We ran DFT-LDA on Sr2MgBiO6 in #225 and found that its density of states N(E) averaged over approximately EF ± 0.2 eV is 0.565 states/eV per atom, its polycrystalline shear modulus in the Voigt-Reuss-Hill approximation is 57.90 GPa, its E_VRH is 151.0 GPa, its elastic stiffness coefficient c11 is 251.8 GPa, its elastic stiffness coefficient c12 is 66.25 GPa and its elastic stiffness coefficient c44 is 41.82 GPa.
We ran DFT (PBE) on cubic diamond (C) ((001) in-plane biaxial strain of +1%) and found that its total (electronic + ionic) dielectric constant is 6. In experiments on unstrained C (diamond, Fd-3m), the static permittivity is 5.7 (CVD).
We ran DFT (PBEsol) on MnSb4 in #12 and found that its net magnetization is 0.4 μ_B/atom.
When K4CdAsP in R3m is calculated with r2SCAN meta-GGA, the E_form is -0.5 eV/atom.
When LiNbNCl in #187 is calculated with PBE+D3(BJ), the unit cell dimension a is 3.058 angstrom, the lattice parameter c is 12.53 angstrom, the volumetric mass density is 4.889 g cm⁻³, the nearest-neighbor distance averaged over all atoms is 2.238 angstrom, the d_min(Cl–first shell) is 2.568 angstrom and the longest Cl–neighbour distance in the first coordination sphere is 2.568 angstrom.
We ran PBE+D3(BJ) on Ge2CO2 in I-4m2 (remark: doubtful) and found that its hole eff. mass (directional harmonic avg.) is 0.653 mₑ, its polycrystalline shear modulus in the Voigt-Reuss-Hill approximation is 43.93 GPa, its E_VRH is 107.5 GPa and its elastic stiffness coefficient c44 is 19.23 GPa.
When TiW2 in Cmmm (+1.5% biaxial strain in the (001) plane, other dimensions held) is calculated with revPBE, the density of states N(E) averaged over approximately EF ± 0.2 eV is 1.028 states/eV per atom, the E_strain is 11.27 meV atom⁻¹ and the mean in-plane stress (negative in compression) is 7.013 GPa.
When Ge3Si in #187 (+2% uniaxial strain parallel to [0001]) is calculated with PET-OMAD-S (machine-learned potential), the E_strain is 3.770 meV atom⁻¹ and the uniaxial stress (+ tensile, − compressive) is 2.683 GPa.
We ran DFT (PBE) on rock-salt SrS in Fm-3m (at 3 GPa) and found that its electron effective mass is 0.41 mₑ.
We ran rVV10 on GeBi2S2Te2 in R3m (at 1.5 GPa) and found that its unit cell dimension a is 4.163 angstrom, its lattice parameter c is 39.12 angstrom, its volumetric mass density is 6.870 g cm⁻³, its nearest-neighbor distance averaged over all atoms is 2.877 angstrom, its d_min(Te–first shell) is 3.110 angstrom and its longest Te–neighbour distance in the first coordination sphere is 3.143 angstrom.
When Sn2Ge5Si in #156 (+1.5% uniaxial strain parallel to [0001]) is calculated with PET-OMat-S (machine-learned potential), the E_strain is 1.962 meV atom⁻¹ and the uniaxial stress (+ tensile, − compressive) is 1.573 GPa.
We ran DFT (PBEsol) on InGa3O6 in #8 (under an applied pressure of 6 GPa) and found that its average volume per atom is 11 Å³/atom.
We ran MACE-MPA-0 (machine-learned potential) on Ti3Ta2Rh4Cu in #99 (remark: without LO-TO splitting) and found that its highest-frequency Γ mode without LO–TO splitting is 268 1/cm.
When CuAl3 in #221 is calculated with DFT-LDA, the average volume per atom is 14 Å³/atom.
We ran MACE-MPA-0 (machine-learned potential) on Ba2PbAs2 in #36 and found that its polycrystalline shear modulus in the Voigt-Reuss-Hill approximation is 14.38 GPa, its E_VRH is 37.38 GPa, its Poisson's ratio νH in the Hill approximation is 0.300, its longitudinal wave velocity of the polycrystalline aggregate is 2.904 km s⁻¹, its transverse wave speed cT in a polycrystalline solid is 1.552 km s⁻¹ and its Debye temperature ΘD from the average sound velocity is 157.5 K.
When Ti4Ga2CN in P-3m1 is calculated with r2SCAN meta-GGA, the density of states N(E) averaged over approximately EF ± 0.2 eV is 0.399 states/eV per atom.